When FeNiZn2 (space group P4/mmm, No. 123) is calculated with PET-OMat-S (machine-learned potential), the Hill-averaged shear modulus GH is 61.22 GPa, the Young's modulus E in the Hill approximation is 159.3 GPa, the stiffness matrix element C11 is 237.8 GPa, the stiffness matrix element C12 is 51.73 GPa, the stiffness matrix element C13 is 113.0 GPa and the stiffness matrix element C33 is 168.5 GPa.

When the (100) surface of Sc2Pt5Zn (space group Pbam) (11.1 Å film) is calculated with r2SCAN, the surface energy is 2.07 J/m^2.

We ran rVV10 on a sheet of Zr3S2Se3Te (space group Cm, No. 8) (1 layer thick) and found that its heat of formation is -1.26 eV atom⁻¹.

We ran HISS on a lead atom occupying a vanadium lattice site (Pb_V) (site 2 of 2) in V2TiMoS8 (space group Pmm2, No. 25) (site fraction 1/4) and found that its cell spin magnetic moment is 3.696 μB and its largest single-site spin moment (m_max) is 1.297 μB.